We ran PBEsol ΔSCF on r2SCAN+rVV10 geometries on a C atom (in a molecule with no bond to the surface; bonded to 3 H and C; one of 2 alike) of intact adsorbed iPrOH on OH-terminated α-quartz SiO2(0001) with 9.7 OH nm⁻² as geminal silanols (θ = 0.70 nm⁻²) (remark: its lab check passed, but had no case like this) and found that its core-level C 1s binding energy (from the vacuum level of the adsorbate-free surface, calibrated to one measured line) is 290.29 eV.